Simulation summary

r²SCAN run on AgCdFeF6 (P321) finished: largest on-site spin moment = 4.290 μB
HSE06 run on Sb2Sr2CdFe2O8 (I4/mmm) finished: largest on-site spin moment = 3.410 μB
GGA-PBE run on La4Fe7Si6 (Im-3m) finished: largest on-site spin moment = 2.740 μB
GGA-PBE run on SrFe9As3P2 (P63/mmc) finished: largest on-site spin moment = 2.050 μB